First-principles data

At the r2SCAN + Boltzmann transport with a constant mean free path level, face-centered cubic La (r2SCAN structure) (remark: not checked against measurements; the structure isn't fully relaxed; the lattice has imaginary phonons at 295 K in one or more functionals) shows a transverse orbital magnetoresistance Δρ/ρ (averaged over three axes, with field times mean free path at 100 T nm) of 1.2 %, a transverse orbital magnetoresistance Δρ/ρ (averaged over three axes, with field times mean free path at 1000 T nm) of 33 %, a longitudinal orbital magnetoresistance Δρ/ρ (averaged over three axes, with field times mean free path at 100 T nm) of 0.76 % and a longitudinal orbital magnetoresistance Δρ/ρ (averaged over three axes, with field times mean free path at 1000 T nm) of 19 %.
According to r2SCAN+rVV10//rev-vdW-DF2, SiH3Br_ads → SiH3_ads + Br_ads on silicon-terminated tetragonal MoSi2(112) (remark: not checked against measurements) has a reaction energy (each species adsorbed separately) of -1.34 eV.
At the ωB97M-V//PBE0-D3(BJ) level, the gas-phase reaction Ge(OMe)4 + HF → GeF(OMe)3 + MeOH (remark: not checked against measurements) shows a reaction enthalpy at 298 K of -25.9 kJ/mol, a Gibbs energy of reaction at 298 K and 1 bar of -33 kJ/mol, a Gibbs energy of reaction at 500 K and 1 bar of -40 kJ/mol and a Gibbs energy of reaction at 700 K and 1 bar of -46 kJ/mol.
At the LAK on r2SCAN geometries level, an O atom (of a hydroxyl; neighbours Zn at 1.97 Å (which has 4 O), Zn at 1.98 Å (4 O), Zn at 2.26 Å (4 O); H at 0.973 Å; 0.97 Å from the defect) at interstitial H (charge -1; as a hydroxyl; nearest metals Zn at 2.5 Å, Ga at 2.6 Å, Zn at 2.6 Å, Zn at 2.6 Å and Zn at 2.6 Å) in amorphous GaZnO_x (Ga/Zn = 1/1) (remark: such values missed their lab check; a learned potential made the glass; it may ionize in a larger cell; metals trap two of the electrons, and in HSE06 such forms are almost never as stable as charge +1; includes a lasting rearrangement of the glass) shows a quadrupole coupling C_Q of ¹⁷O of -5.97 MHz and a field-gradient asymmetry η of 0.60.
According to DD-RSH-CAM, the Cr_Mg defect in rutile MgF2 (remark: this charge state isn't settled) has a distance from the Cr atom to its nearest neighbour, F (charge -1) of 2.20 Å and a displacement of the Cr atom from the lattice site (charge -1) of 0.00 Å.
At the HSE06 level, an N atom (bonded to 1 H at 1.00 Å and 3 Ga at 1.95 Å; bonded to the added H; 6.4 Å into the GaN from the interface at the N face (000-1) of GaN) at interstitial H (charge +1; 5.4 Å into the GaN from the interface at the N face (000-1) of GaN) in a stack of pseudomorphic Al0.25Ga0.75N layer on a GaN(0001) substrate (remark: one small model of the interface; the alloy is an ordered stand-in) shows an intrinsic-atomic-orbital (IAO) charge of N (ground state) of -0.79 e.
At the r2SCAN+rVV10 level, Bi_2 cluster adsorbed on W(110) (lowest flat-lying form) shows a shortest Bi-Bi distance within the cluster of 3.23 Å, a shortest distance to a surface W atom of 2.79 Å, a net Bader charge on the cluster of -0.28 e, a net Hirshfeld spin moment on the cluster of 0.0 μB and an adhesion energy against the free cluster frozen in this shape (positive if bound) of 7.26 eV.
According to r2SCAN+rVV10, wurtzite-type GaN with scandium substituted on 16.7% of the cation sites ((0001) film at 0% biaxial strain, one quasi-random Ga40Sc8N48 cell) has a density of 5.614 g/cm³, an effective polar phonon frequency (perpendicular to c) of 548 cm-1 and an effective polar phonon frequency (along c) of 503 cm-1.
At the PBE0-D3(BJ) on r2SCAN+rVV10 geometries level, the reaction Si-C + H2O → Si-OH + H-C of one molecule with one Si-C bond in hydrogenated amorphous silicon carbonitride (a-SiCN:H, 39 at.% H, Si36N22C28H54 cell) (at one 1.91 Å bond picked for a low transition state, with the attacked Si bonded to 1 N and 3 C, and the leaving C to 4 Si at angles of 99°, 102° and 108° to the bond) (remark: not checked against measurements; the glass is a bond-switching model) shows an energy of the molecule beside the bond before it reacts (relative to the free gas and the empty glass) of -0.19 eV.
According to RPBE//r2SCAN+rVV10, the reaction HF(g) → F(surface) + 1/2 H2(g) on initially bare Si0.5Ge0.5(100), with buckled dimers (p(2×2)), after adsorbing 6.5 F per nm² (1.23 nm² cell) (remark: r2SCAN+rVV10 missed its lab check on metals; a rebuilt layer, which a real surface needn't reach; one random arrangement of the alloy) has a mean reaction energy (from zero up to this coverage) of -1.33 eV.
According to LAK on r2SCAN geometries, a Ga atom (neighbours O at 1.84, 1.85, 1.86 and 1.88 Å; nearest metal Zn at 3.12 Å; 4.6 Å from the defect) at an O vacancy (charge +1; the missing O was bonded to 1 In and 3 Zn; nearest metals Zn at 1.9 Å, Zn at 2.0 Å, In at 2.2 Å, Zn at 2.4 Å and Ga at 3.4 Å) in InGaZnO4 in the amorphous phase (remark: not checked against measurements; a learned potential made the glass; it may ionize in a larger cell; the isotropic part lacks core polarization; this form is never the stable one in HSE06) has an isotropic ⁶⁹Ga hyperfine coupling of 126 MHz, a principal ⁶⁹Ga hyperfine value (smallest in size) of 123 MHz, a principal ⁶⁹Ga hyperfine value (middle in size) of 124 MHz and a principal ⁶⁹Ga hyperfine value (largest in size) of 131 MHz.
At the HSE06 level, interstitial C in monoclinic ZrO2 [P21/c] (charge +3, spin 1/2, about C1 symmetry, nucleus: O with 1 C at 1.39 Å and 3 Zr at 2.26 to 2.32 Å, 1.39 Å from the atom with the most spin) (remark: this charge is never the stable one) shows an isotropic ¹⁷O hyperfine coupling a of -23.8 MHz, an axial ¹⁷O hyperfine coupling b (A∥ = a + 2b) of -13.6 MHz, a quadrupole coupling eQVzz/h of ¹⁷O of -7.56 MHz, a field-gradient asymmetry η of 0.16, a net spin on the atom (in its Voronoi cell) of 0.074 electrons and a net s spin on the atom (in its PAW sphere) of 0.003 electrons.